Si(100)-(2×1) surface with every surface dimer terminated by one H per atom, etch step (*Ge)(*Si)(*SiH)SiH + H2O2(g) → (*Si)(*SiH)SiH(OH) + *Ge(OH) (H2O2 breaking the Si-Ge back bond; Ge in place of one of the site's Si neighbours), 1.18 nm² supercell
functional: r2SCAN+rVV10
remark: not checked against measurements
E_ads of the reactant prior to reaction (more negative = stronger binding): -0.30 eV
ΔE from the separated reactants to the product: -3.68 eV

a-SiO2 surface at a coverage of 4.1 F nm⁻², etch step (*O)SiF3 + CH3F(g) → *OCH3 + SiF4(g) (CH3F breaking the last Si-O back bond; once the site has reacted with 1 HF), surface Si with pre-reaction bonds to F of 1.56, 1.57 and 1.57 Å and to O of 1.61 Å, of which the 1.61 Å one breaks, lateral cell area 1.45 nm²
functional: RPBE//r2SCAN+rVV10
remark: not checked against measurements; one patch of a glass that a learned potential made; one site of one small amorphous model; the surface is metastable, as it has a lower form
E_ads = E(surface + reactant) − E(surface) − E(reactant): 0.21 eV
net energy change from isolated reactants to isolated products: -0.26 eV
ΔEr for the most favorable site identified (isolated reactants → isolated products): -0.37 eV
energy of reaction from infinitely separated reactants to surface-bound products prior to desorption: -0.08 eV